First-principles data

crystal, space group, system, functional, result, measured
LiNaSeO4, No. 82, -, DFT-HSE06, formation energy per atom -1.43 eV atom⁻¹, -
B5N3As2, No. 44, fixed B5N3P2 cell, DFT (LDA), density of states N(E) averaged over approximately EF ± 0.2 eV 0.034 states/eV per atom, -
t-zirconium(IV) oxide, -, +3% shear deformation between [100] and [001], HSE06+BSE, index of refraction at 589 nm (excitons included) 2.338, "ZrO2 (tetragonal, P42/nmc): refractive index 2.05 (film, visible region, approximate)"
ordered Cd0.75Hg0.25SnS, No. 8, [001] axis strained uniaxially by +2%, r2SCAN-L, density of states N(E) averaged over approximately EF ± 0.4 eV 0.212 states/eV per atom, -